r2SCAN meta-GGA predicts that tetragonal SrTiN2 (space group #129) (carriers: electrons, per-atom: 0.05) (remark: the doped crystal may be unstable) has a superconducting temperature with 0.05 electrons per atom in r2SCAN of 0.3 K, a superconducting temperature by anisotropic theory with 0.05 electrons per atom in r2SCAN of 1.2 K, an electron-phonon coupling λ with 0.05 electrons per atom in r2SCAN of 0.34 and a logarithmic mean energy of the phonons that couple with 0.05 electrons per atom in r2SCAN of 21.9 meV.